First-principles data

[r2SCAN with HSE06 band edges] SrGeO3 in P-1, Al on Ge's site, site 2i at 0.24 0.2 0.86, in the growth that favours it most: ΔH_f (E_F = E_VBM + E_g/2) = 0.92 eV
[r2SCAN with HSE06 band edges] triclinic Sc₁₁Nb₃O₂₄ in P1, triclinic, scandium on the niobium site, at (0.75, 0.75, 0.75) on Wyckoff site 1a, growth optimized to form this defect (remark: further charges may be stable): ΔH_f (E_F = E_VBM + E_g/2) = -0.03 eV
[r2SCAN+rVV10 with HSE06 band edges] triclinic barium hexafluoroantimonate in P1̄, triclinic, substitutional silicon impurity at the antimony site, at the chemical potential limit most favorable to the defect (remark: further charges may be stable): ΔH_f (E_F = E_VBM + E_g/2) = 0.41 eV
[r2SCAN with HSE06 band edges] rhombohedral scandium carbodiimide in R3̄c, rhombohedral, substitutional manganese impurity at the scandium site, host decomposition products as atomic reservoirs: ΔH_f (E_F = E_VBM + E_g/2) = 1.02 eV
[r2SCAN with HSE06 band edges] fergusonite lutetium tantalate in C2/c, monoclinic, substitutional chlorine impurity at the oxygen site, 8f site at (0.16, 0.29, 0.66), most favorable growth conditions for the defect (remark: further charges may be stable): ΔH_f (E_F = E_VBM + E_g/2) = 1.29 eV
[r2SCAN with HSE06 band edges] AgTaO3 in R-3c, Ta on Ag's site, in equilibrium with the phases into which the crystal would decompose (remark: further charges may be stable): ΔH_f (E_F = E_VBM + E_g/2) = 2.60 eV
[r2SCAN with HSE06 band edges] Ba2Zr7O16 in R-3, interstitial H, in the growth that favours it most: ΔH_f (E_F = E_VBM + E_g/2) = 0.58 eV
[r2SCAN with HSE06 band edges] CsNaTiO3 in Cmcm, Nb on Ti's site, in the growth that favours it most (remark: further charges may be stable): ΔH_f (E_F = E_VBM + E_g/2) = -0.72 eV